Formula; Space group; Theory; Density of states within about 0.2 eV of the Fermi level [states/eV per atom]
TiVGe2Si2; C2, monoclinic; revPBE; 0.354